Simulation summary

We ran vdW-DF-cx on hexagonal Cs2AgCuTe2 in P-6m2 and found that its formation enthalpy is -0.60 eV per atom.